We ran r²SCAN+rVV10 with HSE06 band edges on a cubic CuBr(110)/tetragonal CuGaSe₂(110) heterostructure (remark: not checked against measurements) and found that its valence offset (film less substrate) is -0.26 eV and its conduction offset (film less substrate) is 0.56 eV.

We ran DFT (r2SCAN) on Mo_Ti substitutional defect at the Si(001)/C49-TiSi₂(010) interface (0.84×10¹⁴ atoms/cm²) (remark: the contact is strongly strained; an idealized interface; this method failed its lab check) and found that its segregation energy (from the interior of C49-TiSi2) is -0.84 eV.

We ran DFT (r2SCAN) on the Al₂O₃/Ni₃Mo interface (remark: a learned potential made the glass; this method failed a lab check: effective work function on HfO₂) and found that its effective work function is 4.388 eV.

We ran r²SCAN+rVV10 on Pt(111) on SnO2(101) (rutile structure) (remark: this method failed a lab check: a work of adhesion's change between two substrates) and found that its work of separation is 1.73 J/m², its work of adhesion (at most twice the metal's surface energy) is 1.73 J/m² and its contact angle is 100 degrees.

When Hf₃Si₂ on top of InAlP₂(110) is calculated with DFT (r2SCAN), the interface energy is 0.74 J/m².

When BaSi on top of Si(100), with Sc segregation is calculated with r²SCAN with HSE06 band edges (remark: this method failed its lab check), the electron barrier is 0.15 eV and the hole barrier is 0.97 eV.

When the interface between TiZrO₄ and 4H-SiC is calculated with r²SCAN with hybrid band edges (remark: a learned potential made the glass), the hole barrier is 2.06 eV.

We ran DFT (r2SCAN) on Rh2Si on Si(111), with segregated B and found that its interface energy is 0.28 J/m².